Calculated properties

Q: What does binary-encounter-Bethe (BEB) theory on Hartree-Fock orbitals with an ωB97M-V threshold give for gaseous SiF2ClI (name: chlorodifluoroiodosilane) (remark: not checked against measurements)?
A: The total electron-impact ionization cross section at 100 eV is 11.1 Å², the total electron-impact ionization cross section at 200 eV is 8.91 Å², the total electron-impact ionization cross section at 500 eV is 5.30 Å² and the total electron-impact ionization cross section at 1000 eV is 3.24 Å².

Q: What does binary-encounter-Bethe (BEB) theory on Hartree-Fock orbitals with an ωB97M-V threshold give for gaseous HfCl4(NH3) (name: amminetetrachlorohafnium) (remark: not checked against measurements; Hartree-Fock's electronic state may differ from DFT's)?
A: The total electron-impact ionization cross section at 100 eV is 18.0 Å², the total electron-impact ionization cross section at 200 eV is 14.1 Å², the total electron-impact ionization cross section at 500 eV is 8.18 Å² and the total electron-impact ionization cross section at 1000 eV is 4.93 Å².

Task: estimate the binary-encounter-Bethe (BEB) theory on Hartree-Fock orbitals with an ωB97M-V threshold result for gaseous MoO2Cl(OEt) (name: chloro(ethoxo)dioxomolybdenum) (remark: not checked against measurements; Hartree-Fock's electronic state may differ from DFT's).
Answer: total electron-impact ionization cross section at 100 eV 14.8 Å², total electron-impact ionization cross section at 200 eV 12.5 Å², total electron-impact ionization cross section at 500 eV 7.66 Å² and total electron-impact ionization cross section at 1000 eV 4.73 Å²

Task: estimate the binary-encounter-Bethe (BEB) theory on Hartree-Fock orbitals with an ωB97M-V threshold result for gaseous PH2F (name: fluorophosphine) (remark: not checked against measurements).
Answer: total electron-impact ionization cross section at 100 eV 4.70 Å², total electron-impact ionization cross section at 200 eV 3.84 Å², total electron-impact ionization cross section at 500 eV 2.32 Å² and total electron-impact ionization cross section at 1000 eV 1.42 Å²

Task: estimate the binary-encounter-Bethe (BEB) theory on Hartree-Fock orbitals with an ωB97M-V threshold result for gaseous InCl3(NH3) (name: amminetrichloroindium) (remark: not checked against measurements).
Answer: total electron-impact ionization cross section at 100 eV 15.4 Å², total electron-impact ionization cross section at 200 eV 12.3 Å², total electron-impact ionization cross section at 500 eV 7.31 Å² and total electron-impact ionization cross section at 1000 eV 4.46 Å²

Task: estimate the binary-encounter-Bethe (BEB) theory on Hartree-Fock orbitals with an ωB97M-V threshold result for gaseous Si(CH2tBu)Cl3 (name: trichloro(neopentyl)silane) (remark: not checked against measurements).
Answer: total electron-impact ionization cross section at 100 eV 23.3 Å², total electron-impact ionization cross section at 200 eV 18.3 Å², total electron-impact ionization cross section at 500 eV 10.6 Å² and total electron-impact ionization cross section at 1000 eV 6.40 Å²

Task: estimate the binary-encounter-Bethe (BEB) theory on Hartree-Fock orbitals with an ωB97M-V threshold result for gaseous GeMeBr3 (name: tribromo(methyl)germane) (remark: not checked against measurements).
Answer: total electron-impact ionization cross section at 100 eV 16.1 Å², total electron-impact ionization cross section at 200 eV 12.1 Å², total electron-impact ionization cross section at 500 eV 6.82 Å² and total electron-impact ionization cross section at 1000 eV 4.06 Å²

Q: What does binary-encounter-Bethe (BEB) theory on Hartree-Fock orbitals with an ωB97M-V threshold give for gaseous BMeBr2 (name: dibromo(methyl)borane) (remark: not checked against measurements)?
A: The total electron-impact ionization cross section at 100 eV is 11.6 Å², the total electron-impact ionization cross section at 200 eV is 8.81 Å², the total electron-impact ionization cross section at 500 eV is 5.00 Å² and the total electron-impact ionization cross section at 1000 eV is 2.99 Å².

Q: What does binary-encounter-Bethe (BEB) theory on Hartree-Fock orbitals with an ωB97M-V threshold give for gaseous AlCl2(hfac) (name: dichloro(hexafluoroacetylacetonato)aluminium) (remark: not checked against measurements)?
A: The total electron-impact ionization cross section at 100 eV is 21.8 Å², the total electron-impact ionization cross section at 200 eV is 19.0 Å², the total electron-impact ionization cross section at 500 eV is 12.1 Å² and the total electron-impact ionization cross section at 1000 eV is 7.59 Å².

Task: estimate the binary-encounter-Bethe (BEB) theory on Hartree-Fock orbitals with an ωB97M-V threshold result for gaseous BH2(OtBu) (name: (tert-butoxy)borane) (remark: not checked against measurements).
Answer: total electron-impact ionization cross section at 100 eV 13.7 Å², total electron-impact ionization cross section at 200 eV 11.1 Å², total electron-impact ionization cross section at 500 eV 6.56 Å² and total electron-impact ionization cross section at 1000 eV 3.99 Å²

Q: What does binary-encounter-Bethe (BEB) theory on Hartree-Fock orbitals with an ωB97M-V threshold give for gaseous Si(CH2SiMe3)F3 (name: trifluoro(trimethylsilylmethyl)silane) (remark: not checked against measurements)?
A: The total electron-impact ionization cross section at 100 eV is 18.3 Å², the total electron-impact ionization cross section at 200 eV is 15.1 Å², the total electron-impact ionization cross section at 500 eV is 9.13 Å² and the total electron-impact ionization cross section at 1000 eV is 5.61 Å².

Task: estimate the binary-encounter-Bethe (BEB) theory on Hartree-Fock orbitals with an ωB97M-V threshold result for gaseous BBr3 (name: boron tribromide) (remark: not checked against measurements).
Answer: total electron-impact ionization cross section at 100 eV 12.1 Å², total electron-impact ionization cross section at 200 eV 9.12 Å², total electron-impact ionization cross section at 500 eV 5.12 Å² and total electron-impact ionization cross section at 1000 eV 3.05 Å²

Task: estimate the binary-encounter-Bethe (BEB) theory on Hartree-Fock orbitals with an ωB97M-V threshold result for gaseous YHCl2 (name: dichlorohydridoyttrium) (remark: not checked against measurements; Hartree-Fock's electronic state may differ from DFT's).
Answer: total electron-impact ionization cross section at 100 eV 10.4 Å², total electron-impact ionization cross section at 200 eV 8.01 Å², total electron-impact ionization cross section at 500 eV 4.58 Å² and total electron-impact ionization cross section at 1000 eV 2.75 Å²

Q: What does binary-encounter-Bethe (BEB) theory on Hartree-Fock orbitals with an ωB97M-V threshold give for gaseous COCl2 (name: carbonyl chloride) (remark: not checked against measurements)?
A: The total electron-impact ionization cross section at 100 eV is 8.24 Å², the total electron-impact ionization cross section at 200 eV is 6.72 Å², the total electron-impact ionization cross section at 500 eV is 4.01 Å² and the total electron-impact ionization cross section at 1000 eV is 2.45 Å².

Q: What does binary-encounter-Bethe (BEB) theory on Hartree-Fock orbitals with an ωB97M-V threshold give for gaseous SbCl5 (name: antimony pentachloride) (remark: not checked against measurements)?
A: The total electron-impact ionization cross section at 100 eV is 17.4 Å², the total electron-impact ionization cross section at 200 eV is 13.5 Å², the total electron-impact ionization cross section at 500 eV is 7.71 Å² and the total electron-impact ionization cross section at 1000 eV is 4.62 Å².

Task: estimate the binary-encounter-Bethe (BEB) theory on Hartree-Fock orbitals with an ωB97M-V threshold result for gaseous YCl2Br (name: bromodichloroyttrium) (remark: not checked against measurements; Hartree-Fock's electronic state may differ from DFT's).
Answer: total electron-impact ionization cross section at 100 eV 13.2 Å², total electron-impact ionization cross section at 200 eV 10.1 Å², total electron-impact ionization cross section at 500 eV 5.79 Å² and total electron-impact ionization cross section at 1000 eV 3.47 Å²